wurtzite aluminum nitride [P6<sub>3</sub>mc], aluminum-site hafnium paired with aluminum-site lithium, charge +1, spin 1, about Cs symmetry, nucleus: Al with 4 N at 1.87 to 1.89 Å, 1.89 Å from the atom with the most spin, mean of 2 alike, the higher in isotropic coupling's size of 2 such | DD-PBE0 on HSE06 geometries | quadrupole coupling constant C<sub>Q</sub>(²⁷Al) 3.93 MHz | N↑ − N↓ in the atom's Voronoi cell -0.002 electrons
theta-alumina, vacant oxygen site paired with a vacant oxygen site, charge -1, spin 1/2, on the O site with 3 Al at a mean 1.83 Å and the O site with 3 Al at a mean 1.79 Å, about C1 symmetry, nucleus: Al with 3 O at 1.79 to 1.84 Å, 3.15 Å from the atom with the most spin | PBEsol on HSE06 geometries | quadrupole coupling constant C<sub>Q</sub>(²⁷Al) 11.3 MHz | N↑ − N↓ in the atom's Voronoi cell 0.115 electrons